Formula & Functional & Remark & Result \\
\hline
gas-phase dissociative ionization e⁻ + BH2(OMe) → BH(OMe) + H⁺ + 2 e⁻ & r2SCAN-D4//ωB97X-D3(BJ) & not checked against measurements & Eth (thermochemical, 0 K) 17.83 eV \\
atomic Si adsorbed on Mo/Si-terminated tetragonal MoSi2(110) & r2SCAN+rVV10//rev-vdW-DF2 & the same calculation in rev-vdW-DF2 missed its lab check & ΔE_form (ref. SiH₄(g) and H₂(g)) -0.49 eV \\